Calculated properties

Task: estimate the rev-vdW-DF2 result for *CH3CH(CH3)N → *CH3C(CH3)N + *H over Cu(111) (remark: this method missed its lab check).
Answer: Ea from the adsorbed reactant 0.96 eV